Computed values

When AuPd (space group Pm3̄m) is calculated with PW91, the mixing energy relative to Au and Pd in the Im3̄m structure is -92.70 meV per atom.